harmonic transition-state theory on optB88-vdW//rev-vdW-DF2 run on reaction Ru(CH2CHCHCH2)(PhEt)* → Ru(CH2CHCHCH2)* + PhEt* on Ru(0001) precovered with 1.3 PhEt per nm², 1.59 nm² cell, PhEt: ethylbenzene (remark: the same calculation in rev-vdW-DF2 missed its lab check on clean surfaces' barriers; an earlier saddle may be higher; may be too fast, as any rise to the separated fragments isn't counted) finished: base-10 logarithm of the forward reaction rate constant in s⁻¹ at 200 °C = 12.6, base-10 logarithm of the forward reaction rate constant in s⁻¹ at 300 °C = 12.7, base-10 logarithm of the forward reaction rate constant in s⁻¹ at 400 °C = 12.8, log10 γ (reaction probability per gas-phase collision with the surface, no blocking by the layer, 300 °C) = 0.0
r²SCAN run on amorphous In-Ga-Zn-O (In:Ga:Zn = 2:1:2), O atom (bonded to 2 In and 2 Zn; 3.41 Å from the defect) at interstitial H (charge -1; as H on metal; nearest metals Zn at 1.5 Å, Zn at 1.9 Å, Zn at 2.3 Å, In at 2.7 Å and Zn at 3.3 Å) (remark: such values missed their lab check; a learned potential made the glass; usually not the lowest form at this charge; includes a lasting rearrangement of the glass) finished: ¹⁷O C_Q = -1.53 MHz, asymmetry parameter of the nuclear quadrupole interaction = 0.42
rev-vdW-DF2 run on the reaction NH3* + Cl* → NH2* + HCl* on Si-terminated MnP-type RhSi(011) (axes b < a < c) (remark: this method missed its lab check; a lower minimum lies just before the saddle) finished: activation energy relative to the separately adsorbed reactants = 1.30 eV
GGA-PBEsol run on 180° domain wall on the (10-10) plane in wurtzite CdSe, the zigzag inversion boundary IDB* (remark: not checked against measurements) finished: domain wall energy per unit area = 92.3 mJ/m², barrier to domain-wall propagation by one step, whole wall moving together = 183.6 mJ/m², polarization change across the domain wall = 98.5 μC/cm²
transition-state theory on r²SCAN+rVV10 run on a-WO3 surface (4.1 OH nm⁻²) representing the native oxide of tungsten, reaction HfCp(OMe)3 → Hf(C5H5)(OMe)2* + OMe* (HfCp(OMe)3 = (cyclopentadienyl)trimethoxohafnium), 1.46 nm² cell, gas at 10 Pa (remark: this method missed its lab check on sticking probabilities; a lower path may exist; a structure isn't fully relaxed; one patch of a glass that a learned potential made; other bonds change too; the adsorbed molecule has a nearly broken bond; with estimated vibrations) finished: base-10 logarithm of the Arrhenius A factor for reaction from the adsorbed precursor state in s⁻¹ at 250 °C = 13.1, log10 of the rate constant from the adsorbed state in s⁻¹ at 250 °C = 8.4
r²SCAN run on atomic Sc adsorbed on the Al-terminated (100) facet of ScAl (structure type CsCl), ideal cut, lowest-energy termination (remark: not checked against measurements; its lowest form is Sc on Al's site plus Al adatom; uses lower magnetic states in which it wasn't relaxed) finished: effective formation energy, measured from the perfectly stoichiometric bulk crystal at 300 °C = 0.71 eV
HSE06 on r²SCAN+rVV10 geometries run on zb-GaN:Zn,Hf with Zn on 16.7% and Hf on 16.7% of cation sites, stress-free, one quasi-random Ga32Zn8Hf8N48 cell (remark: this method missed its lab check) finished: theoretical electronic band gap (counting any defect levels) = 2.80 eV
optB88-vdW//rev-vdW-DF2 run on AlBr3 on Al-terminated γ-TiAl(110) (remark: the same calculation in rev-vdW-DF2 missed its lab check on binding energies) finished: harmonic ΔG_ads at 200 °C, 10 Pa = -0.80 eV, harmonic ΔG_ads at 300 °C, 10 Pa = -0.54 eV, harmonic ΔG_ads at 400 °C, 10 Pa = -0.29 eV
ωB97M-V/SMD//B3LYP-D4 run on Si–F bond scission by OH⁻(aq) in the Si(SiH3)3–F cluster representing a halogen-etched Si surface, 1 further explicit water, etchant at 1 mol/L, associative path (remark: this method missed its lab check; rough, as its top isn't a saddle; with so few waters the separated reactants lie too high, so the etchant seems too reactive) finished: Gibbs free energy barrier at 25 °C (largest rise from the reactants or any preceding minimum) = 28.3 kJ/mol, log10 of the reaction rate per bond in 1/s from the Eyring equation at 25 °C with 1 M etchant = 7.8, base-10 logarithm of the second-order rate constant per bond in L/(mol·s) from the Eyring equation at 25 °C and infinite dilution = 7.8
harmonic transition-state theory on RPBE//rev-vdW-DF2 run on Nb(CH3)3Cl2* + H* -> Nb(CH3)3Cl* + HCl* step on the Si-terminated NbSi2(10-12) slab (remark: a lower path, on which other bonds change too, may exist) finished: log10 k_fwd (s⁻¹ per site, unit coverages) at 200 °C = -2.6, log10 k_fwd (s⁻¹ per site, unit coverages) at 300 °C = 0.3, log10 k_fwd (s⁻¹ per site, unit coverages) at 400 °C = 2.4, log10 of the reverse reaction rate per site in s⁻¹ at unit coverages and 300 °C = 0.8
r²SCAN run on amorphous indium-zinc oxide (1:1 In:Zn), In atom (bonded to 5 O at 2.10 to 2.21 Å), defect-free, quenched sample 3 (remark: such values missed their lab check, which had only other elements; a learned potential made the glass) finished: ¹¹⁵In NQCC (C_Q) = -98 MHz, asymmetry parameter of the nuclear quadrupole interaction = 0.66
PBEsol + Boltzmann transport run on Al-terminated C2/m CuAl(001) with one adsorbed H atom per cell, cut with its top layer 0.22 Å above the next (Al) layer, termination variant 1, 146 Å² surface cell, cell with β = 125° (remark: the same calculation in r2SCAN missed its lab check on pure metals; the bare face reconstructs in this cell; includes a change of the whole surface's reconstruction) finished: surface diffuseness 1 − p (0 = fully specular) = 0.583, direction-averaged (ρ − ρ_bulk)·d per surface of a thick film = 13.53 μΩ cm nm, resistivity size-effect coefficient per surface, Δρ × t, thick-film limit, transport along [010] = 9.81 μΩ cm nm, resistivity size-effect coefficient per surface, Δρ × t, thick-film limit, transport along [100] = 17.23 μΩ cm nm, cross section for diffuse scattering per defect = 3.7 Å², increase in ρt over the clean surface, normalized to 1 defect per nm² = 0.85 μΩ cm nm
RPBE//rev-vdW-DF2 run on surface reaction between MoO2F2* and AlH2* giving AlH2F* and MoO2F* on molybdenum (110) (remark: this method puts whole depositions too far uphill) finished: reaction energy E_rxn, non-interacting separate adsorbates = -1.13 eV
LAK on r²SCAN geometries run on amorphous In-Ga-Zn-O (In:Ga:Zn = 3:1:1), In atom (neighbours O at 2.09, 2.14, 2.16, 2.19 and 2.25 Å; nearest metal In at 3.24 Å; 4.52 Å from the defect) at an O vacancy (charge +1; the missing O was bonded to 1 In and 3 Zn; nearest metals In at 2.1 Å, Zn at 2.2 Å, Zn at 2.5 Å, Zn at 2.7 Å and Zn at 3.3 Å) (remark: not checked against measurements; a learned potential made the glass; it may ionize in a larger cell; the isotropic part lacks core polarization; this form is never the stable one in HSE06) finished: isotropic hyperfine parameter a for In-115 = 146 MHz, A_min(¹¹⁵In) (hyperfine principal value of smallest magnitude) = 145 MHz, intermediate-magnitude principal value of the ¹¹⁵In hyperfine tensor = 145 MHz, principal ¹¹⁵In hyperfine coupling constant of greatest magnitude = 149 MHz
scalar-relativistic ωB97M-V run on Tl–Tl pair (neutral atoms, isolated), lowest electronic state found, head-on collision, by centre-of-mass energy (remark: not checked against measurements) finished: r_min(E = 300 eV) = 1.075 Å, r_min(E = 1000 eV) = 0.814 Å, r_min(E = 3000 eV) = 0.608 Å
optB88-vdW//rev-vdW-DF2 run on bond scission of adsorbed AlHCl2 that gives AlHCl* and Cl* on iridium (111) (remark: the same calculation in rev-vdW-DF2 missed its lab check; a bond is so stretched that an adsorbate may be little more than its pieces) finished: ETS − EIS, with the adsorbed reactant as initial state = 0.37 eV